DFT results

formula & space group & functional & calculated least direct gap by G0W0 with spin-orbit coupling [eV] & calculated excess of the least direct gap over the band gap by G0W0 with spin-orbit coupling [eV] \\
\hline
BaCa$_{4}$Te$_{5}$ & R$\bar{3}$m, No. 166 & G0W0@r²SCAN (with r²SCAN's spin-orbit coupling added) & 3.61 & 0.96 \\
MgZn$_{4}$Cl$_{10}$ & R$\bar{3}$m, No. 166 & G0W0@r²SCAN (with r²SCAN's spin-orbit coupling added) & 6.93 & 0.02 \\
KNaMoO$_{4}$ & Cmcm, No. 63 & G0W0@r²SCAN (with r²SCAN's spin-orbit coupling added) & 7.76 & 0.00 \\
Bi$_{2}$P$_{4}$O$_{13}$ & C2/c, No. 15 & G0W0@r²SCAN (with r²SCAN's spin-orbit coupling added) & 6.58 & 0.05 \\